Simulation summary

1. tetragonal YScN2 in P4/mmm, neutral Y vacancy, relative to the pure elements, supercell of 32 atoms: DFT-r2SCAN E_form 9.68 eV
2. TaC in P63/mmc, neutral Ta vacancy, 32-atom cell, C-rich: DFT-PBE E_form 3.24 eV
3. orthorhombic NiCo3Si8 in Cmmm, neutral Co-on-Si antisite (next to 4 Co), relative to the pure elements, supercell of 24 atoms: MACE-MPA-0 (machine-learned potential) E_form 0.96 eV
4. cubic Hf3InN4 in Pm-3m, neutral In vacancy, relative to the pure elements, supercell of 32 atoms: PET-MAD-S 1.6 (machine-learned potential) E_form -2.96 eV
5. PtPd2NiSi4 in Pm, neutral Pt vacancy (site 1 of 2), 32-atom cell, from the pure elements: DFT-PBEsol E_form 2.46 eV
6. cubic Mg3Ni20B6 in Fm-3m, neutral Ni self-interstitial, relative to the pure elements, supercell of 29 atoms: MACE-MPA-0 (machine-learned potential) E_form 2.47 eV
7. trigonal SnPtS2Se2 in P3m1, neutral Se-on-Pt antisite, relative to the pure elements, supercell of 24 atoms: PW91 (remark: doubtful: it includes the strain energy of another functional's geometry) E_form 1.79 eV
8. monoclinic Sc5AlN6 in P2/m, neutral N vacancy (site 3 of 4), relative to the pure elements, supercell of 24 atoms: SCAN (remark: doubtful: it includes the strain energy of another functional's geometry) E_form 4.02 eV
9. NiCu2 in I4/mmm, neutral Ni vacancy, 27-atom cell, Cu-rich: SevenNet-l3i5 (machine-learned potential) E_form 1.08 eV
10. orthorhombic HfSnO4 in Cmmm, neutral Sn vacancy, biaxial ε∥ = +1.6% on (100) ≡ {110}_tet, 24 atoms/cell, μi from the pure elements: MACE-MPA-0 (machine-learned potential) E_form 11.02 eV
11. trigonal WMo3Se2Te6 in P3m1, neutral Se-on-Te antisite (site 5 of 6), relative to the pure elements, supercell of 36 atoms: r²SCAN+rVV10 E_form -0.76 eV
12. hexagonal SnC in P63mc, neutral C vacancy (site 2 of 2), Sn-rich environment, 32 atoms per supercell: r²SCAN+rVV10 (remark: doubtful: it includes the strain energy of another functional's geometry) E_form 2.04 eV
13. rhombohedral Ag4Bi4Se7S in R3m, neutral Ag vacancy (next to 1 S and 5 Se), relative to the pure elements, supercell of 32 atoms: PBEsol+D3 (remark: doubtful: it includes the strain energy of another functional's geometry) E_form 0.32 eV
14. trigonal WMoSTe3 in P3m1, neutral Te vacancy (site 2 of 3), relative to the pure elements, supercell of 24 atoms: DFT-PBE (remark: doubtful: it includes the strain energy of another functional's geometry) E_form 2.00 eV
15. BaFe2Se3 in Cmcm, neutral Se vacancy (4-fold site), 24-atom cell, from the pure elements: DFT (LDA) (remark: doubtful) E_form 3.48 eV
16. trigonal Mg2CdZnO4 in P3m1, neutral Cd vacancy, relative to the pure elements, supercell of 32 atoms: MS2 (remark: doubtful: it includes the strain energy of another functional's geometry) E_form 4.42 eV
17. WMoCuAl5 in P4/mmm, neutral Cu-on-Mo antisite, 32-atom cell, from the pure elements: DFT-PBE E_form 1.22 eV
18. D022 ZrAl3 in I4/mmm, neutral Al-on-Zr antisite, 36-atom cell, Al-rich: DFT (LDA) (remark: doubtful: it includes the strain energy of another functional's geometry) E_form 0.84 eV
19. cubic ZnCd3O4 in P-43m, neutral Cd vacancy, relative to the pure elements, supercell of 32 atoms: DFT-r2SCAN E_form 5.40 eV
20. orthorhombic HfZrO4 in Pmmn, neutral O vacancy (site 2 of 4), relative to the pure elements, supercell of 48 atoms: DFT-r2SCAN E_form 6.21 eV
21. orthorhombic Sn3GeO8 in Cmmm, neutral O vacancy (site 3 of 3), relative to the pure elements, supercell of 24 atoms: MACE-MPA-0 (machine-learned potential) E_form 3.91 eV
22. Ga3P2As in I-4m2, neutral Ga vacancy (next to 4 P), 30-atom cell, from the pure elements: DFT-r2SCAN (remark: doubtful: it includes the strain energy of another functional's geometry) E_form 4.67 eV
23. rhombohedral GaAlP2 in R3m, neutral P vacancy (next to 1 Al and 3 Ga), relative to the pure elements, supercell of 32 atoms: DFT-PBEsol E_form 3.28 eV
24. cubic Cs2FeCdC6N6 in Fm-3m, neutral Cs vacancy, relative to the pure elements, supercell of 32 atoms: RPBE (remark: doubtful: it includes the strain energy of another functional's geometry) E_form 4.41 eV